Task: estimate the transition-state theory on rev-vdW-DF2//r2SCAN+rVV10 result for the reaction hexyne → C6H10* (in which the surface's Si-N bond parts; hexyne = 3-hexyne) on amorphous Si3N4 surface with 4.3 NH2 nm⁻² and 4.3 NH nm⁻² (in-plane cell area 1.16 nm², pressure of the gas 10 Pa) (remark: this method missed its lab check on sticking probabilities; its edge-sharing tetrahedra may be unusually reactive; one patch of a glass that a learned potential made; the adsorbed and transition states count from slightly different forms of the surface; the reference surface relaxed to a lower form; the slab has a lower form; the surface rearranged as it relaxed; with estimated vibrations).
Answer: log10 of the rate constant from the adsorbed state in s⁻¹ at 250 °C -6.3

Q: What does transition-state theory on ωB97M-V//r2SCAN+rVV10 give for the reaction Mo(C6H6)(C6H6·H)* + H2 → MoH(C6H6)* + C6H6·H2 on amorphous SiO2 with 4.1 OH per nm², carrying the product of O-H* + Mo(C6H6)2 → O-Mo(C6H6)(C6H6·H)* (1.45 nm² cell, gas at 10 Pa) (remark: not checked against measurements; a lower path may exist; one patch of a glass that a learned potential made; the precursor's own reaction is doubtful; the saddle covers only part of the step; the slab has a lower form)?
A: The log10 of the rate constant from the adsorbed state in s⁻¹ at 250 °C is 1.6.

Task: estimate the transition-state theory on rev-vdW-DF2//r2SCAN+rVV10 result for the reaction MoCl5 → MoCl4* + Cl* at a full inhibitor layer of butylphosphonic acid (bound by BuPO3H2 + OH* → PC4H10O3* + H2O; 5.4 per nm²) on amorphous Al2O3 with 7.2 OH/nm² (in-plane cell area 1.11 nm², pressure of the gas 10 Pa) (remark: not checked against measurements; from a constrained structure, not a true saddle; one patch of a glass that a learned potential made; the reference layer relaxed to a lower form; the slab has a lower form; with estimated vibrations).
Answer: log10 of the rate constant from the adsorbed state in s⁻¹ at 400 °C -62.4

Q: What does transition-state theory on rev-vdW-DF2//r2SCAN+rVV10 give for the reaction [C2H6N]* + Hf(OiPr)4 → OiPr* + [C2H6N]Hf(OiPr)3 (Hf(OiPr)4 = tetraisopropoxohafnium) at a full inhibitor layer of bis(dimethylamino)dimethylsilane (bound by SiMe2(NMe2)2 → SiC4H12N* + C2H6N*; 1.3 per nm²) on bare W(110) surface (in-plane cell area 1.48 nm², pressure of the gas 10 Pa) (remark: not checked against measurements; from a constrained structure, not a true saddle; with estimated vibrations)?
A: The log10 of the rate constant from the adsorbed state in s⁻¹ at 250 °C is -10.0.